We ran r2SCAN+rVV10 with HSE06 band edges on a CaSnO3(100) (Pnma)/CdZnTe2(100) (P-4m2) [zincblende (110)] junction and found that its ΔE_v (CaSnO3 relative to CdZnTe2) is -2.32 eV and its ΔE_c (CaSnO3 relative to CdZnTe2) is 0.36 eV.